Relaxed structures from a DFT study of these cases:
- an N vacancy with added 2 F near the interface of Si3N4 on the polar faces of Al0.25Ga0.75N
- an N vacancy near the interface of Si3N4 on the polar faces of Al0.25Ga0.75N

They can include metastable forms and reference structures, such as a clean host or a free molecule. Learned potentials proposed many of the starting structures, and made any amorphous part.

A periodic cell (Al20F2Ga55H21N145Si50, charge -1), relaxed in r2SCAN:
293
Lattice="11.4786 0 0 -0.4415 11.4701 0 -0.3003 -0.2072 23.7841" pbc="T T T"
H 7.289 10.321 0.014
N 10.196 1.202 0.476
N 0.036 6.636 0.544
N 9.17 4.413 0.672
N 6.991 1.979 0.772
N 3.831 2.722 0.829
N 0.746 3.524 0.839
N 6.089 5.032 0.757
N 2.126 8.903 0.836
N 10.563 9.684 0.816
N 4.309 11.084 0.778
N 1.636 0.417 0.945
N 3.099 5.812 0.936
N 8.302 7.377 0.91
N 5.244 8.049 0.897
N 7.473 10.425 1.001
Ga 8.743 2.498 1.229
Al 0.404 1.681 1.349
Ga 10.136 7.862 1.328
Al 9.251 10.969 1.315
Ga 6.541 0.278 1.419
Ga 3.362 0.897 1.425
Ga 5.69 3.191 1.379
Ga 2.577 4.103 1.445
Ga 10.948 4.878 1.391
Ga 7.834 5.578 1.434
Al 4.763 6.276 1.435
Ga 1.787 7.054 1.367
Al 0.838 10.188 1.411
Ga 6.987 8.637 1.535
Ga 3.903 9.334 1.489
N 8.793 2.508 3.234
N 9.229 10.93 3.235
N 0.359 1.756 3.263
N 5.665 3.317 3.336
N 10.967 4.851 3.301
N 10.099 7.844 3.286
N 0.857 10.073 3.323
N 6.535 0.201 3.368
N 3.494 0.952 3.371
N 2.578 4.061 3.391
N 7.824 5.546 3.356
N 4.824 6.336 3.356
N 1.733 7.116 3.364
N 6.949 8.612 3.442
N 3.901 9.318 3.416
Ga 1.685 0.445 3.908
Ga 10.099 1.237 3.933
Ga 7.001 2.011 3.919
Ga 9.205 4.279 3.928
Al 3.043 5.835 3.912
Ga 10.545 9.64 3.943
Ga 3.905 2.754 3.967
Ga 0.806 3.521 3.952
Al 6.081 5.055 3.951
Ga -0.037 6.617 3.989
Ga 8.33 7.342 3.973
Al 5.225 8.079 4.016
Al 2.14 8.856 3.992
Ga 7.458 10.424 3.98
Ga 4.349 11.143 4.025
N 6.087 5.035 5.826
N 3 5.854 5.834
N 1.695 0.457 5.877
N 10.101 1.215 5.881
N 6.993 1.949 5.888
N 3.897 2.748 5.903
N 0.78 3.548 5.904
N 9.263 4.281 5.865
N -0.037 6.57 5.938
N 8.33 7.342 5.903
N 5.21 8.131 5.899
N 2.174 8.852 5.891
N 10.53 9.63 5.9
N 7.427 10.435 5.936
N 4.376 11.127 5.973
Al 6.555 0.205 6.529
Ga 3.459 0.965 6.542
Ga 0.387 1.739 6.539
Ga 8.769 2.488 6.501
Ga 5.67 3.252 6.514
Ga 2.581 4.058 6.498
Al 10.982 4.809 6.496
Ga 7.868 5.527 6.453
Ga 4.777 6.322 6.512
Al 1.719 7.098 6.486
Al 3.906 9.365 6.52
Ga 0.834 10.141 6.541
Ga 10.08 7.853 6.58
Ga 7 8.616 6.558
Ga 9.215 10.912 6.556
N 7.801 5.439 8.341
N 6.546 0.209 8.429
N 8.773 2.469 8.44
N 2.633 4.025 8.449
N 10.99 4.813 8.382
N 1.726 7.103 8.374
N 3.941 9.334 8.409
N 3.433 1.008 8.497
N 0.426 1.716 8.503
N 5.622 3.261 8.465
N 4.833 6.326 8.471
N 10.038 7.87 8.533
N 6.986 8.585 8.517
N 0.853 10.193 8.505
N 9.221 10.916 8.509
Ga 9.21 4.283 8.994
Al 6.093 5.006 9.024
Ga -0.046 6.617 9.025
Al 5.24 8.095 9.043
Al 1.729 0.472 9.133
Ga 10.113 1.238 9.127
Ga 6.988 2 9.08
Al 3.898 2.763 9.087
Ga 0.852 3.555 9.07
Ga 3.028 5.826 9.091
Ga 2.168 8.864 9.096
Ga 7.439 10.404 9.102
Ga 4.317 11.145 9.057
Ga 8.252 7.175 9.212
Ga 10.557 9.67 9.175
N 9.235 4.301 10.913
N 6.102 4.996 10.912
N 5.212 8.134 10.937
N 1.737 0.537 11.039
N 3.905 2.799 10.987
N 0.844 3.596 11.015
N 2.997 5.874 11.04
N 0.028 6.691 10.955
N 4.265 11.089 11
N 10.123 1.344 11.085
N 7.045 2.04 11.051
N 2.205 8.832 11.059
N 10.678 9.86 11.146
N 7.408 10.558 11.063
F 8.633 8.375 11.179
Ga 7.898 5.737 11.335
Ga 10.977 4.904 11.501
Ga 6.444 0.276 11.603
Al 0.428 1.823 11.61
Al 8.801 2.61 11.578
Ga 5.669 3.274 11.633
Ga 4.823 6.282 11.561
Al 3.915 9.317 11.628
Ga 3.494 1.028 11.688
Al 1.73 7.101 11.703
Ga 10.437 8.08 11.733
Ga 6.832 8.845 11.676
Ga 2.596 4.085 11.776
Ga 1.02 10.22 11.793
Ga 9.182 11.075 11.767
H 0.693 2.111 13.118
F 0.039 -0.066 13.247
H 3.778 1.18 13.295
N 8.126 5.864 13.326
N 6.031 0.014 13.419
N 8.909 2.984 13.384
N 10.812 5.242 13.427
N 4.989 6.122 13.465
N 10.042 7.887 13.539
N 6.953 8.305 13.458
N 1.405 7.24 13.569
N 4.043 8.743 13.579
N 5.526 3.163 13.702
N 2.91 4.281 13.664
N 8.937 0.042 13.828
N 1.568 9.928 13.784
H -0.021 4.566 13.875
Si 9.134 4.631 13.86
H 6.495 3.385 13.955
Si 8.411 7.46 13.967
H 4.286 9.673 13.965
Si -0.182 6.861 14.15
Si 5.454 7.629 14.063
Si 4.516 4.658 14.204
H 0.394 2.751 14.287
Si 5.461 1.339 14.436
Si 2.351 8.474 14.368
H 9.203 11.004 14.394
Si 6.884 11.236 14.503
Si 8.75 1.775 14.582
Si 0.493 10.918 14.57
N 0.486 3.464 15.032
N 7.157 1.431 15.138
Si 2.137 3.872 15.136
N 1.362 0.895 15.351
N 9.161 4.414 15.543
N 10.627 10.632 15.616
N 3.303 2.652 15.705
N 8.465 7.878 15.694
N 4.582 0.41 15.783
N 10.002 1.883 15.793
N 5.663 7.662 15.768
N 6.554 10.188 15.783
N 4.669 4.78 15.935
N -0.371 6.81 15.884
Si 10.544 3.511 16.018
N 2.763 8.145 16.049
H 9.009 5.209 16.148
Si -0.216 0.829 16.216
Si 2.882 1.066 16.174
N 1.945 5.255 16.257
Si 7.026 8.601 16.288
Si 9.829 7.652 16.747
Si 4.468 3.279 16.822
Si 4.336 7.944 16.765
Si 5.239 10.857 16.79
H 6.373 2.042 16.903
Si 0.497 5.757 17.019
N 1.476 10.353 17.043
Si 3.442 5.376 17.056
Si -0.169 10.25 17.177
N 11.011 4.233 17.471
Si 2.542 9.256 17.542
N 4.3 9.552 17.469
N 5.655 2.337 17.573
H 6.808 6.078 17.685
N 2.522 1.391 17.814
N 10.426 8.953 17.784
N -0.193 0.363 17.892
N 9.398 6.495 17.935
N 4.047 6.689 17.947
N 6.86 0.124 18.033
N 7.111 8.771 18.003
N 3.474 3.994 18.055
H 2.096 0.605 18.279
N 0.621 6.732 18.466
H 8.71 2.156 18.555
Si 7.933 6.026 18.632
Si 7.381 10.363 18.733
Si 2.631 2.751 18.807
Si 10.038 3.897 18.921
Si 5.919 1.275 18.998
N 9.604 2.221 19.038
N 8.337 4.454 19.175
Si 10.567 6.531 19.221
Si 10.337 0.696 19.296
N 2.156 8.811 19.268
N 8.978 10.664 19.375
Si 10.144 9.312 19.471
Si 6.5 8.133 19.564
Si 4.265 6.284 19.672
N 4.971 -0.045 19.816
N 1.255 3.035 19.838
Si 1.615 7.256 19.824
N 10.904 4.993 19.945
N 3.761 2.327 20.012
N 5.417 4.915 20.016
N 7.501 6.875 20.099
N 4.898 7.923 20.13
N 6.381 2.494 20.212
N 2.566 5.844 20.155
N 9.906 7.793 20.166
N 6.632 9.761 20.168
Si 7.092 4.068 20.273
N 2.141 0.315 20.393
Si 1.101 4.659 20.478
N -0.017 9.891 20.464
Si 1.725 10.055 20.455
Si 4.878 3.381 20.602
Si 3.768 0.759 20.659
Si 4.78 9.742 20.659
Si 1.117 1.594 20.917
N 10.979 0.932 21.017
H -0.382 10.702 20.979
Si 8.698 7.393 21.313
N 0.701 7.368 21.44
H 0.166 8.236 21.384
N 3.148 9.883 21.556
Si 7.262 10.102 21.764
N 8.362 0.293 22.014
N 7.344 4.329 22.02
N 0.76 4.834 22.194
N 9.538 6.044 22.22
N 8.205 8.757 22.18
N 4.08 0.953 22.339
N 4.508 3.658 22.267
N 5.54 10.159 22.264
H 7.557 0.833 22.353
Si 9.803 1.261 22.372
N 1.662 2.301 22.402
N 10.101 3.041 22.382
H 5.471 6.153 22.39
Si -0.173 6.249 22.506
Si 8.952 4.415 22.678
Si 5.764 4.76 22.785
Si 4.059 10.837 22.811
Si 3.421 2.423 22.89
Si 0.363 3.352 22.898
H 1.901 8.679 23.598
H 10.208 9.455 23.576
H 7.948 7.332 23.683
H 4.975 7.907 23.66

A periodic cell (Al20F2Ga55H21N145Si50, net moment 1 μB), relaxed in r2SCAN:
293
Lattice="11.4786 0 0 -0.4415 11.4701 0 -0.3003 -0.2072 23.7841" pbc="T T T"
H 7.273 10.335 0.018
N 10.197 1.212 0.479
N 0.038 6.642 0.546
N 9.173 4.42 0.676
N 6.993 1.993 0.782
N 3.835 2.73 0.831
N 0.748 3.532 0.842
N 6.092 5.041 0.759
N 2.128 8.912 0.831
N 10.563 9.693 0.814
N 4.311 11.093 0.78
N 1.638 0.429 0.95
N 3.103 5.82 0.947
N 8.303 7.385 0.916
N 5.247 8.057 0.901
N 7.47 10.436 1.004
Ga 8.746 2.509 1.229
Al 0.404 1.691 1.348
Ga 10.139 7.87 1.322
Al 9.251 10.981 1.305
Ga 6.54 0.291 1.417
Ga 3.365 0.907 1.423
Ga 5.691 3.204 1.382
Ga 2.578 4.109 1.443
Ga 10.95 4.885 1.391
Ga 7.836 5.585 1.434
Al 4.768 6.283 1.434
Ga 1.79 7.063 1.36
Al 0.84 10.198 1.402
Ga 6.988 8.647 1.534
Ga 3.904 9.344 1.484
N 8.792 2.526 3.243
N 9.229 10.948 3.228
N 0.358 1.768 3.265
N 5.666 3.334 3.345
N 10.965 4.86 3.305
N 10.101 7.857 3.289
N 0.861 10.086 3.317
N 6.533 0.219 3.368
N 3.496 0.966 3.373
N 2.578 4.07 3.394
N 7.826 5.561 3.363
N 4.829 6.345 3.361
N 1.737 7.128 3.361
N 6.951 8.627 3.447
N 3.901 9.332 3.413
Ga 1.687 0.459 3.898
Ga 10.098 1.254 3.929
Ga 7.001 2.027 3.917
Ga 0.807 3.533 3.95
Ga 9.204 4.295 3.933
Al 3.046 5.845 3.901
Ga 10.547 9.662 3.921
Ga 3.906 2.767 3.966
Al 6.086 5.069 3.958
Ga -0.03 6.625 3.973
Ga 8.332 7.355 3.967
Al 5.219 8.092 4.004
Al 2.141 8.869 3.982
Ga 7.459 10.447 3.962
Ga 4.349 11.157 4.019
N 6.101 5.054 5.847
N 3.005 5.864 5.831
N 1.697 0.475 5.874
N 10.099 1.238 5.883
N 6.994 1.969 5.894
N 3.9 2.764 5.908
N 0.778 3.563 5.907
N 9.254 4.306 5.886
N -0.028 6.577 5.928
N 8.333 7.368 5.918
N 5.199 8.144 5.89
N 2.171 8.867 5.886
N 10.535 9.662 5.881
N 7.427 10.466 5.923
N 4.376 11.143 5.973
Al 6.551 0.228 6.523
Ga 3.459 0.98 6.537
Ga 0.387 1.754 6.535
Ga 8.766 2.506 6.506
Ga 5.67 3.266 6.518
Ga 2.58 4.07 6.494
Al 10.982 4.821 6.497
Ga 7.871 5.551 6.463
Ga 4.774 6.335 6.508
Al 1.726 7.11 6.474
Ga 10.118 7.882 6.515
Ga 6.977 8.66 6.498
Al 3.898 9.383 6.51
Ga 0.839 10.162 6.528
Ga 9.214 10.935 6.54
N 6.545 0.228 8.431
N 2.629 4.033 8.449
N 10.982 4.825 8.389
N 7.819 5.533 8.415
N 1.728 7.112 8.366
N 3.934 9.347 8.402
N 3.434 1.02 8.496
N 0.422 1.727 8.503
N 8.767 2.506 8.453
N 5.633 3.29 8.475
N 4.832 6.337 8.474
N 10.086 7.907 8.478
N 6.958 8.633 8.475
N 0.852 10.206 8.497
N 9.216 10.938 8.497
Ga 8.298 7.328 8.917
Ga 9.213 4.308 9.021
Al 6.087 5.033 9.045
Ga -0.031 6.619 9.012
Al 5.22 8.108 9.029
Al 1.729 0.482 9.128
Ga 10.109 1.257 9.126
Ga 6.984 2.015 9.089
Al 3.897 2.773 9.085
Ga 0.851 3.56 9.072
Ga 3.022 5.831 9.086
Ga 2.162 8.874 9.089
Ga 7.439 10.439 9.095
Ga 4.313 11.155 9.055
Ga 10.563 9.708 9.161
N 9.208 4.311 10.943
N 6.069 4.975 10.932
N 0.005 6.679 10.943
N 5.206 8.121 10.923
F 8.56 8.055 10.877
N 1.716 0.512 11.033
N 3.885 2.783 10.985
N 0.827 3.589 11.018
N 2.974 5.867 11.036
N 4.267 11.077 10.996
N 10.115 1.334 11.088
N 7.043 2.017 11.062
N 2.191 8.826 11.051
N 10.615 9.822 11.14
N 7.434 10.496 11.064
Ga 10.972 4.896 11.521
Ga 7.809 5.571 11.537
Ga 6.451 0.237 11.608
Al 0.423 1.809 11.613
Al 8.798 2.589 11.598
Ga 5.638 3.225 11.648
Ga 4.784 6.282 11.569
Al 3.906 9.308 11.623
Ga 3.476 1.003 11.691
Al 1.71 7.099 11.697
Ga 10.382 8.044 11.699
Ga 6.84 8.794 11.653
Ga 2.583 4.075 11.782
Ga 0.99 10.196 11.798
Ga 9.177 11.071 11.794
H 0.689 2.096 13.12
F 0.041 -0.091 13.24
H 3.741 1.148 13.284
N 6.037 0.005 13.423
N 8.919 2.966 13.401
N 10.804 5.227 13.444
N 8.094 5.806 13.443
N 6.962 8.269 13.434
N 4.985 6.111 13.461
N 10.003 7.85 13.503
N 1.388 7.233 13.559
N 4.043 8.73 13.568
N 5.524 3.145 13.705
N 2.908 4.273 13.663
N 8.946 0.023 13.831
N 1.564 9.91 13.774
H -0.019 4.555 13.895
Si 9.151 4.593 13.925
H 6.493 3.371 13.956
Si 8.397 7.436 13.999
H 4.281 9.66 13.958
Si -0.194 6.854 14.146
Si 5.45 7.618 14.06
Si 4.512 4.648 14.209
H 0.399 2.731 14.301
Si 2.347 8.459 14.366
H 9.211 10.983 14.401
Si 5.479 1.327 14.457
Si 6.89 11.222 14.508
Si 8.764 1.755 14.601
Si 0.501 10.903 14.575
N 0.491 3.452 15.037
N 7.169 1.416 15.145
Si 2.141 3.864 15.141
N 1.368 0.884 15.346
N 9.174 4.373 15.595
N 10.634 10.614 15.615
N 3.308 2.645 15.704
N 8.467 7.879 15.702
N 4.59 0.405 15.784
N 10.016 1.86 15.803
N 5.669 7.657 15.76
N 6.559 10.177 15.784
N 4.67 4.774 15.933
N -0.378 6.809 15.878
N 2.768 8.133 16.04
Si 10.568 3.482 16.05
Si -0.204 0.808 16.221
Si 2.886 1.059 16.175
H 9.024 5.172 16.198
N 1.947 5.254 16.25
Si 7.026 8.595 16.301
Si 4.47 3.273 16.826
Si 9.831 7.648 16.757
Si 4.339 7.935 16.761
Si 5.245 10.85 16.797
H 6.383 2.045 16.914
Si 0.502 5.755 17.02
N 1.484 10.34 17.025
Si 3.442 5.372 17.056
Si -0.16 10.235 17.18
N 11.037 4.226 17.488
Si 2.547 9.249 17.544
N 4.303 9.543 17.462
N 5.657 2.334 17.576
H 6.816 6.07 17.69
N 2.522 1.386 17.813
N 10.429 8.945 17.79
N -0.181 0.347 17.895
N 9.403 6.485 17.937
N 4.052 6.685 17.945
N 6.86 0.118 18.033
N 7.112 8.766 18.01
N 3.472 3.99 18.052
H 2.095 0.603 18.282
N 0.625 6.734 18.462
H 8.714 2.156 18.572
Si 7.938 6.019 18.64
Si 7.383 10.36 18.739
Si 2.632 2.747 18.809
Si 10.051 3.894 18.934
Si 5.919 1.271 19.003
N 9.618 2.218 19.033
N 8.347 4.449 19.184
Si 10.574 6.529 19.225
Si 10.345 0.69 19.298
N 2.159 8.812 19.268
N 8.982 10.662 19.377
Si 10.146 9.31 19.477
Si 6.503 8.129 19.572
Si 4.27 6.28 19.674
N 4.974 -0.051 19.817
N 1.262 3.034 19.844
Si 1.62 7.256 19.824
N 3.771 2.323 20.006
N 5.422 4.911 20.014
N 10.914 4.996 19.952
N 7.505 6.872 20.104
N 4.899 7.92 20.131
N 6.388 2.489 20.215
N 2.57 5.843 20.153
N 9.908 7.79 20.168
N 6.636 9.758 20.174
Si 7.098 4.063 20.278
N 2.144 0.316 20.395
Si 1.112 4.659 20.483
N -0.014 9.89 20.467
Si 1.729 10.056 20.459
Si 4.883 3.379 20.602
Si 3.772 0.758 20.66
Si 4.783 9.739 20.664
Si 1.122 1.594 20.922
N 10.984 0.931 21.021
H -0.379 10.699 20.984
Si 8.702 7.392 21.317
N 0.706 7.369 21.438
H 0.172 8.238 21.382
N 3.151 9.883 21.56
Si 7.267 10.101 21.768
N 8.366 0.293 22.017
N 7.347 4.329 22.024
N 0.768 4.837 22.199
N 9.543 6.045 22.224
N 8.21 8.755 22.186
H 7.558 0.836 22.342
N 4.084 0.957 22.34
N 4.511 3.661 22.266
N 5.543 10.159 22.269
Si 9.805 1.265 22.371
N 1.666 2.302 22.407
N 10.105 3.045 22.383
H 5.477 6.157 22.389
Si -0.169 6.251 22.505
Si 8.955 4.417 22.679
Si 5.768 4.764 22.784
Si 4.062 10.841 22.812
Si 3.425 2.427 22.891
Si 0.366 3.356 22.9
H 1.905 8.688 23.593
H 10.206 9.461 23.574
H 7.948 7.341 23.688
H 4.979 7.914 23.664

A periodic cell (Al20F2Ga55H21N145Si50, charge +1), relaxed in HSE06:
293
Lattice="11.4786 0 0 -0.4415 11.4701 0 -0.3003 -0.2072 23.7841" pbc="T T T"
H 7.31 10.303 0.023
N 10.201 1.202 0.473
N 0.041 6.634 0.535
N 9.175 4.409 0.679
N 6.996 1.981 0.801
N 3.835 2.716 0.829
N 0.753 3.525 0.835
N 6.093 5.028 0.764
N 2.13 8.902 0.841
N 10.567 9.681 0.828
N 4.31 11.077 0.768
N 8.309 7.374 0.927
N 5.252 8.044 0.919
N 1.642 0.417 0.96
N 3.106 5.809 0.968
N 7.477 10.419 1.011
Ga 8.748 2.498 1.235
Al 0.41 1.681 1.348
Ga 10.144 7.859 1.333
Al 9.257 10.972 1.314
Ga 6.543 0.274 1.413
Ga 3.37 0.894 1.427
Ga 5.691 3.192 1.389
Ga 2.583 4.095 1.449
Ga 10.955 4.874 1.387
Ga 7.837 5.574 1.441
Al 4.771 6.271 1.45
Ga 1.792 7.054 1.364
Al 0.845 10.19 1.416
Ga 3.907 9.331 1.49
Ga 6.994 8.632 1.551
N 8.798 2.517 3.249
N 9.235 10.94 3.235
N 0.365 1.759 3.266
N 10.97 4.85 3.304
N 10.106 7.844 3.302
N 0.868 10.076 3.327
N 6.537 0.207 3.368
N 3.505 0.956 3.376
N 5.67 3.324 3.353
N 2.583 4.056 3.399
N 7.832 5.551 3.374
N 4.835 6.333 3.375
N 1.74 7.116 3.366
N 3.906 9.323 3.419
N 6.958 8.616 3.466
Ga 1.696 0.45 3.897
Ga 10.106 1.247 3.929
Ga 7.006 2.015 3.917
Ga 9.211 4.285 3.937
Al 3.048 5.832 3.903
Ga 10.555 9.653 3.922
Ga 3.911 2.756 3.973
Ga 0.811 3.523 3.95
Al 6.092 5.056 3.967
Ga -0.022 6.609 3.978
Ga 8.337 7.343 3.979
Al 5.22 8.081 4.01
Al 2.148 8.856 3.988
Ga 7.464 10.443 3.962
Ga 4.355 11.145 4.026
N 3.01 5.848 5.839
N 1.708 0.464 5.874
N 10.108 1.231 5.883
N 7 1.961 5.9
N 3.906 2.753 5.917
N 0.784 3.55 5.907
N 9.259 4.298 5.896
N 6.11 5.043 5.861
N -0.018 6.562 5.937
N 8.34 7.362 5.944
N 5.2 8.134 5.899
N 2.176 8.854 5.892
N 10.545 9.656 5.881
N 7.436 10.463 5.924
N 4.384 11.131 5.982
Al 6.559 0.22 6.527
Ga 3.466 0.968 6.543
Ga 0.399 1.739 6.535
Ga 8.776 2.493 6.507
Ga 5.673 3.252 6.521
Ga 2.58 4.054 6.501
Al 10.992 4.802 6.504
Ga 7.876 5.535 6.464
Ga 4.776 6.323 6.506
Al 1.738 7.098 6.479
Ga 10.144 7.879 6.501
Ga 6.97 8.668 6.479
Al 3.899 9.373 6.517
Ga 0.849 10.154 6.527
Ga 9.226 10.931 6.537
N 6.561 0.217 8.441
N 10.99 4.8 8.399
N 7.832 5.552 8.441
N 1.736 7.1 8.376
N 3.933 9.334 8.413
N 3.45 1.005 8.503
N 0.44 1.702 8.495
N 8.777 2.503 8.457
N 5.645 3.286 8.487
N 2.627 4.013 8.459
N 4.836 6.325 8.477
N 10.108 7.903 8.482
N 6.959 8.64 8.472
N 0.859 10.19 8.496
N 9.233 10.933 8.493
Ga 8.317 7.358 8.767
Ga 9.22 4.302 9.013
Al 6.099 5.032 9.032
Ga -0.019 6.591 9.003
Al 5.22 8.097 9.021
Al 1.743 0.459 9.136
Ga 10.135 1.254 9.129
Ga 6.998 2.005 9.084
Al 3.902 2.761 9.087
Ga 0.855 3.514 9.104
Ga 3.025 5.808 9.084
Ga 2.158 8.866 9.108
Ga 7.466 10.438 9.095
Ga 4.327 11.142 9.054
Ga 10.577 9.707 9.159
N 9.195 4.331 10.948
N 6.113 5.004 10.932
N 0.006 6.629 10.938
F 8.304 7.353 10.887
N 5.215 8.095 10.919
N 1.764 0.44 11.029
N 3.902 2.769 10.994
N 0.81 3.515 11.047
N 2.977 5.827 11.034
N 4.306 11.048 10.999
N 10.13 1.338 11.068
N 7.059 1.999 11.062
N 2.173 8.809 11.08
N 10.571 9.741 11.136
N 7.505 10.433 11.069
Ga 10.995 4.843 11.521
Ga 6.495 0.198 11.598
Al 8.825 2.563 11.577
Ga 5.648 3.206 11.639
Ga 4.767 6.269 11.567
Al 3.901 9.284 11.602
Ga 3.501 0.974 11.682
Ga 7.79 5.399 11.669
Al 1.715 7.063 11.676
Ga 10.404 7.982 11.692
Ga 6.823 8.79 11.656
Al 0.463 1.654 11.778
Ga 2.559 4.02 11.8
Ga 0.955 10.193 11.899
Ga 9.26 11.084 11.852
F -0.033 0.156 12.946
H 1.222 2.163 13.088
H 3.855 1.149 13.29
N 6.087 -0.015 13.415
N 8.96 2.945 13.385
N 5.032 6.083 13.449
N 6.982 8.225 13.415
N 10.823 5.184 13.453
N 8.12 5.766 13.475
N 1.388 7.163 13.541
N 10.002 7.791 13.486
N 4.063 8.676 13.549
N 5.548 3.142 13.706
N 2.927 4.312 13.666
N 8.976 0.015 13.848
N 1.584 9.83 13.822
H 0.002 4.513 13.888
Si 9.193 4.553 13.944
H 4.275 9.605 13.949
H 6.512 3.371 13.963
Si 8.406 7.411 14.005
Si -0.192 6.809 14.141
Si 5.473 7.589 14.051
Si 4.529 4.643 14.216
H 0.496 2.671 14.325
Si 2.383 8.354 14.325
Si 5.516 1.324 14.411
H 9.284 11.005 14.396
Si 6.924 11.221 14.515
Si 8.799 1.734 14.589
N 7.198 1.415 15.13
N 0.537 3.397 15.05
Si 2.162 3.906 15.135
Si 0.858 10.609 15.095
N 1.486 0.805 15.391
N 9.197 4.322 15.604
N 10.644 10.632 15.559
N 3.358 2.729 15.692
N 5.689 7.652 15.749
N 8.462 7.86 15.698
N 4.62 0.447 15.759
N 10.069 1.836 15.78
N 6.564 10.176 15.784
N 4.69 4.825 15.942
N -0.397 6.78 15.872
N 2.809 8.04 16.002
Si -0.131 0.795 16.147
Si 2.989 1.173 16.145
Si 10.603 3.449 16.053
H 9.03 5.107 16.219
N 1.938 5.257 16.263
Si 7.029 8.596 16.296
N 1.276 10.017 16.736
Si 4.518 3.331 16.836
Si 9.799 7.586 16.759
Si 4.368 7.925 16.752
Si 5.245 10.864 16.78
H 6.385 2.034 16.908
Si 0.483 5.739 17.024
Si 3.435 5.39 17.061
Si -0.365 10.195 17.167
Si 2.498 9.162 17.444
N 4.234 9.567 17.381
N 11.05 4.215 17.485
N 5.668 2.342 17.57
H 6.802 6.048 17.7
N 2.572 1.36 17.791
N 10.295 8.909 17.799
N -0.153 0.313 17.873
N 9.389 6.433 17.942
N 4.056 6.698 17.95
N 6.83 0.116 18.026
N 7.08 8.767 18.005
N 3.487 3.998 18.055
H 1.996 0.634 18.188
N 0.592 6.746 18.443
H 8.716 2.149 18.582
Si 7.921 5.993 18.656
Si 7.358 10.363 18.732
Si 2.663 2.73 18.801
Si 10.053 3.89 18.926
Si 5.892 1.279 19.006
N 9.643 2.21 18.991
N 8.35 4.432 19.206
Si 10.557 6.515 19.233
N 2.099 8.846 19.18
Si 10.355 0.683 19.287
N 8.965 10.672 19.358
Si 10.097 9.297 19.497
Si 6.494 8.125 19.572
Si 4.268 6.28 19.675
N 4.971 -0.065 19.808
N 1.292 3.034 19.829
Si 1.595 7.267 19.789
N 10.924 4.984 19.943
N 3.807 2.295 19.981
N 5.416 4.907 20.028
N 2.556 5.863 20.122
N 7.489 6.861 20.104
N 4.886 7.927 20.118
N 6.39 2.486 20.217
N 9.885 7.774 20.175
N 6.631 9.754 20.168
Si 7.097 4.055 20.297
N 2.131 0.32 20.36
N -0.034 9.889 20.441
Si 1.711 10.064 20.423
Si 1.121 4.662 20.472
Si 4.888 3.368 20.611
Si 3.764 0.732 20.654
Si 4.776 9.742 20.651
Si 1.123 1.6 20.909
N 10.985 0.932 21.005
H -0.389 10.701 20.959
Si 8.682 7.373 21.326
H 0.146 8.225 21.35
N 0.69 7.364 21.399
N 3.135 9.889 21.516
Si 7.255 10.092 21.767
N 8.369 0.275 22.022
N 7.343 4.321 22.035
N 0.771 4.831 22.186
N 9.538 6.03 22.219
N 8.189 8.741 22.181
H 7.563 0.826 22.333
N 4.063 0.94 22.331
N 4.506 3.643 22.268
N 5.526 10.148 22.252
Si 9.808 1.253 22.376
N 1.664 2.297 22.396
N 10.105 3.034 22.384
H 5.459 6.14 22.395
Si -0.173 6.24 22.491
Si 8.954 4.404 22.688
Si 5.76 4.75 22.791
Si 4.048 10.828 22.801
Si 3.419 2.412 22.891
Si 0.365 3.35 22.894
H 1.9 8.685 23.605
H 10.219 9.455 23.59
H 7.954 7.333 23.702
H 4.989 7.891 23.684
